Compound	Symmetry	Case	Functional	Remark	Result
Zr3Tl2N2	R-3m	(0001) surface	DFT-r2SCAN	on (0001), next to Tl	energy of H2's fragments side by side in r2SCAN 0.61 eV
(0001)-oriented Rh4Pd2Pt surface	R3m, #160	-	DFT-r2SCAN	on the Pt side of (0001), next to Pt	energy of H2's fragments side by side in r2SCAN -0.51 eV; transition-state energy for splitting H2 in r2SCAN -0.01 eV
(0001)-oriented Y5Ge3 surface	P63/mcm, #193	-	DFT-r2SCAN	on (0001), next to Y	energy of H2's fragments side by side in r2SCAN -2.32 eV
(001)-oriented Rb3Cr7O12 surface	C2/m, #12	-	DFT-r2SCAN	on (001), next to Cr, O and Rb	energy of H2's fragments side by side in r2SCAN -0.50 eV
YbRhGaGe	Pnma	(001) surface	DFT-r2SCAN	on (001), nearest to Ga and Ge	energy of H2's fragments side by side in r2SCAN -0.28 eV
(210)-oriented RbAcSiO4 surface	Pnma, #62	-	DFT-r2SCAN	on (210), next to Ac, O and Rb	energy of H2's fragments side by side in r2SCAN 0.14 eV
(0001)-oriented In2Ta3S6 surface	P-62m, #189	-	DFT-r2SCAN	on (0001), next to In	energy of H2's fragments side by side in r2SCAN 0.92 eV
(211)-oriented MoRe2As7 surface	I4/mmm, #139	-	DFT-r2SCAN	on (211), next to Re	energy of H2's fragments side by side in r2SCAN -0.94 eV
(100)-oriented Sr2LaTaO6 surface	P21/c, #14	-	DFT-r2SCAN	on (100), next to La and O	energy of H2's fragments side by side in r2SCAN -0.28 eV
(011)-oriented MgCoGa2 surface	Pnma, #62	-	DFT-r2SCAN	on (011), next to Co	energy of H2's fragments side by side in r2SCAN -0.66 eV
(001)-oriented ZrTiGeSi3 surface	Pmma, #51	-	DFT-r2SCAN	on (001), next to Ge	energy of H2's fragments side by side in r2SCAN -0.08 eV
(01-15)-oriented MnRh2Ga2Al2 surface	R-3m, #166	-	DFT-r2SCAN	on (01−15), next to Mn and Rh	energy of H2's fragments side by side in r2SCAN -0.61 eV